rev-vdW-DF2 run on the reaction CCHCHO* + O* → CCHCO* + OH* on Pt(111) finished: r(C···H) of the scissile bond in the transition structure = 1.28 Å, H–O distance in the transition state, forming bond = 1.51 Å, magnitude of the imaginary frequency at the transition state in the rigid-slab approximation = 750 cm-1, q_Bader(ads) at the TS = -0.78 e, change in forward activation energy on including zero-point energy = -0.17 eV
rev-vdW-DF2 run on surface reaction cyclo[CH2CH2CHCHCH](ads) → CpH(ads) + H(ads) on NiAl(100) with Al termination (remark: the barrier may be too low, as DFT didn't follow the whole path) finished: r(C···H) of the scissile bond in the transition structure = 1.93 Å, magnitude of the imaginary frequency at the transition state in the rigid-slab approximation = 349 cm-1, q_Bader(ads) at the TS = -2.11 e, change in forward activation energy on including zero-point energy = -0.14 eV
rev-vdW-DF2 run on HCOOH* → COOH* + H* on EtCp-precovered Ru(10-15) (1.8 EtCp/nm²), 1.69 nm² cell (remark: the saddle is mainly another motion than the bond's breaking) finished: r(C···H) of the scissile bond in the transition structure = 1.17 Å, magnitude of the imaginary frequency at the transition state in the rigid-slab approximation = 114 cm-1, q_Bader(ads) at the TS = -0.52 e, change in forward activation energy on including zero-point energy = -0.05 eV
rev-vdW-DF2 run on the reaction Rh(EtCp)(cod)* → Rh(cyclo[C(CHCH3)CHCHCHCH])(cod)* + H* on Rh(100), cod: 1,5-cyclooctadiene finished: r(C···H) of the scissile bond in the transition structure = 1.39 Å, magnitude of the imaginary frequency at the transition state in the rigid-slab approximation = 544 cm-1, q_Bader(ads) at the TS = 0.10 e, change in forward activation energy on including zero-point energy = -0.12 eV